Simulation summary

Calculations on β-copper iodide (P6$_3$mc, #186) with r2SCAN+rVV10 yield a Cu phonon band center of 109 cm-1 and an I phonon band center of 103 cm-1.

Calculations on Ca1 F6 Ni2 (P$\bar{3}$1m, #162) (evaluated at temperature T = 300 K) with r2SCAN+U yield a cubic force at classical thermal amplitudes (% of harmonic) of 21, a % of heat-carrying phonon scattering from 4ph processes of 8 and a percentage contribution of tunneling to thermal conductivity of 5.

Calculations on Ge1 Se3 Te1 Zr1 (Cmc2$_1$, #36) (evaluated at temperature T = 600 K) with r2SCAN+rVV10 yield a κ$_{lat}$ of 2.3 W/m-K, an isotope-pure lattice thermal conductivity (LTC) of 2.4 W/m-K, a lattice thermal conductivity at a crystallite size of 100 nm of 1.7 W/m-K, a phonon thermal diffusivity of 1.5 mm²/s, a ρc_v of 1.58 MJ/(m³ K) and a heat-capacity-weighted anharmonic phonon linewidth as a percentage of frequency of 2.5.

With DFT-r2SCAN, we obtain for perovskite CaNbO$_3$ a ρ$_a$(300 K) of 20 micro-ohm cm, a resistivity ρ$_b$ at room temperature of 24 micro-ohm cm and an electrical resistivity along the c axis at room temperature of 25 micro-ohm cm.

With DFT-r2SCAN, we obtain for Mg1 Nb1 O6 Ta1 (P2$_1$2$_1$2, #18) (evaluated at temperature T = 300 K) a cubic force at classical thermal amplitudes (% of harmonic) of 14, a % of heat-carrying phonon scattering from 4ph processes of 3 and a percentage contribution of tunneling to thermal conductivity of 9.

With r2SCAN and r2SCAN+rVV10, we obtain for Al1 Sb1 Te1 Zn1 (R3m, #160) (remark: signs depend on the cell's orientation) an ionic part of the EO coefficient r$_{33}$ of 0.65 pm/V, an ionic part of the EO coefficient r$_{22}$ of -0.16 pm/V, an ionic part of the EO coefficient r$_{13}$ of -0.05 pm/V and an ionic part of the EO coefficient r$_{51}$ of -0.03 pm/V.

Calculations on KBiO2 (C2/c) with DFT-r2SCAN yield a largest phonon frequency in the Brillouin zone of 594 cm-1, a maximum ω$_{LO}$(Γ) of 591 cm-1, an average phonon frequency ⟨ω⟩ of 234 cm-1, a Θ$_D$ from the first moment of the phonon DOS of 448 K, a largest phonon band gap of 33 cm-1 and a phonon zero-point energy E$_{ZP}$ of 43.5 meV atom⁻¹.

Calculations on O9 P2 Ti2 (P$\bar{1}$, #2) with DFT-r2SCAN yield a ΔH$_f$ of -2.81 eV/atom.